Calculated properties

crystal; theory; remark; result
single Au adatom at a close-packed step of fcc Co(100); transition-state theory on RPBE; the same calculation in r2SCAN+rVV10 missed its lab check on barriers; "rate constant k(25 °C) per path for hops along the step's lower edge 3.1e+09 s⁻¹; rate constant k(100 °C) per path for hops along the step's lower edge 1.1e+10 s⁻¹; rate constant k(250 °C) per path for hops along the step's lower edge 4.6e+10 s⁻¹"
In/W(110), single adatom at a close-packed step; transition-state theory on r²SCAN+rVV10; "this method missed its lab check on barriers; the slab's magnetism may be an artefact"; "rate constant k(25 °C) per path for hops along the step's lower edge 2.6e+07 s⁻¹; rate constant k(100 °C) per path for hops along the step's lower edge 2.5e+08 s⁻¹; rate constant k(250 °C) per path for hops along the step's lower edge 3.2e+09 s⁻¹; rate constant k(400 °C) per path for hops along the step's lower edge 1.3e+10 s⁻¹"